Calculated properties

Task: estimate the DFT-r2SCAN result for Be4IrV (F-43m).
Answer: √⟨v_F²⟩ 3.10 10⁵ m/s, ωp (E ∥ a) 3.56 eV, ħω_p,b 3.56 eV and c-axis plasma frequency 3.56 eV

Task: estimate the DFT-HSE06 result for Na6SnBr8 (Fm-3m).
Answer: formation energy from the elements -1.53 eV/atom

Task: estimate the r²SCAN+rVV10 result for Y5CuTe4 (I4/m).
Answer: ρ 6.03 g/cc, decomposition energy (negative if stable) 33 meV/atom, atomization energy per atom 4.89 eV/atom and DOS(EF) 0.32 per eV per atom

Q: What does DFT-r2SCAN give for VNb4Li3O12 (P1)?
A: The mean imaginary relative permittivity ε″ due to interband transitions in the 800–2500 nm range is 5.4, the volume-normalized absorption cross-section of a small spherical particle in water, averaged over λ = 700–1350 nm is 9.0 μm² per μm³ and the volume-normalized absorption cross-section of a small spherical particle in water, averaged over λ = 400–700 nm is 8.0 μm² per μm³.